First-principles data

## melt-quenched amorphous InHfO<sub>x</sub> (In:Hf = 76:24)
r²SCAN+rVV10 results
remark: a learned potential made the glass
density: 7.543 g/cm³
Young's modulus: 112 GPa
mean coordination of the cations: 5.84
mean bond length: 2.148 Å
formation energy: -2.30 eV/atom